First-principles data

Compound, Space group, Case, Functional, Remark, Result
rutile germanium(IV) oxide, "P4₂/mnm, #136", "complex formed by a silicon-for-germanium substitution and a vacant oxygen site, charge +1, spin 1/2, about C2v symmetry, nucleus: Ge with 5 O at 1.83 to 1.90 Å, with the most spin, mean of 2 alike", hybrid DFT (HSE06), this charge is never the stable one; the isotropic part lacks core polarization, isotropic ⁷³Ge hyperfine constant -212 MHz; ⁷³Ge dipolar hyperfine constant T (A∥ = a_iso + 2T) -7.13 MHz
bcc Mo symmetric tilt Σ9 (221)/[1-10] GB with Bi solute, -, 0.89 nm² per solute atom, DFT (r2SCAN), only its sign was checked against measurements, "Rice-Wang change in cleavage work per impurity atom (negative when embrittling), impurity at its minimum-energy site on either cleaved surface -2.95 eV; Δ(2γ_int), solute at its most stable site on either fracture surface -0.53 J/m2"
chlorine-on-oxygen substitutional defect in amorphous indium-gallium-zinc oxide (In:Ga:Zn molar ratio of 1:4:1), -, "at an O site with original bond lengths of 1.85, 1.90 and 2.13 Å (Ga–O) and 2.20 Å (Zn–O)", HISS, a learned potential made the glass; not checked against measurements; one site in one model, "Fermi level, counted upwards from the conduction band minimum, at which the ion takes two electrons and parts into a neutral O vacancy and a distant ion (charge +1) -0.27 eV"
alpha-aluminum(III) oxide, -, "complex formed by a chlorine-for-oxygen substitution and a magnesium-for-aluminum substitution, charge 0, atom: Al with 5 O at 1.78 to 2.01 Å and 1 Cl at 2.12 Å, 2.1 Å from the defect", r2SCAN ΔSCF, "such values missed their lab check, which had only other elements", Al 2p binding energy shift with respect to the pristine bulk 0.07 eV; initial-state term of ΔEB(Al 2p) (defective minus perfect crystal) 0.19 eV; screening contribution to the Al 2p binding-energy shift with respect to the pristine crystal -0.12 eV
"fluorinated w-ZnO(10-10), 11.9 F nm⁻²", -, "surface Zn atom (bonded to 3 O and 2 F; 1.4 Å below the adsorbate-free surface's top heavy atom) beside intact adsorbed iPrOH, adsorbate coverage of 0.75 per nm²", r2SCAN on r2SCAN+rVV10 geometries, "the surface is metastable, as it has a lower form; a bond of the surface opens", "ground-state Bader charge of Zn 1.40 e; Zn Bader charge (core-hole state, incl. hole charge) 1.99 e"
a-InZnO (In:Zn = 1:5), -, "Zn atom (bonded to 4 O; 3.37 Å from the defect) at an O vacancy (charge +2; the missing O was bonded to 1 In and 2 Zn; nearest metals In at 2.1 Å, Zn at 2.3 Å, Zn at 2.4 Å, Zn at 3.1 Å and Zn at 3.1 Å)", LAK on r2SCAN geometries, "such values missed their lab check; a learned potential made the glass; the sign means little, as η is near 1", C_Q (e²qQ/h) of ⁶⁷Zn -13.7 MHz
a-InGaO (In:Ga = 1:5), -, "O atom (bonded to 1 In and 2 Ga; 2.77 Å from the defect) at interstitial H (charge -1; as H on metal; nearest metals Ga at 1.6 Å, Ga at 2.9 Å, In at 3.4 Å, In at 3.4 Å and Ga at 3.5 Å)", LAK on r2SCAN geometries, such values missed their lab check; a learned potential made the glass; usually not the lowest form at this charge, C_Q (e²qQ/h) of ¹⁷O 4.64 MHz
amorphous In-Ga oxide (In:Ga = 1:2), -, "In atom (with a share of the trapped electrons; neighbours O at 2.12, 2.19 and 2.28 Å; H at 2.18 Å; nearest metal In at 2.87 Å; 2.06 Å from the defect) at an O vacancy holding one H (charge -1; as H on metal; the missing O was bonded to 1 In and 2 Ga; nearest metals Ga at 1.8 Å, In at 2.1 Å, Ga at 2.4 Å, In at 3.0 Å and Ga at 3.6 Å)", DFT (r2SCAN), "such values missed their lab check, which had only other elements; a learned potential made the glass; it may ionize in a larger cell; metals trap two of the electrons, and in HSE06 such forms are almost never as stable as charge +1", C_Q (e²qQ/h) of ¹¹⁵In -322 MHz; electric field gradient asymmetry parameter 0.35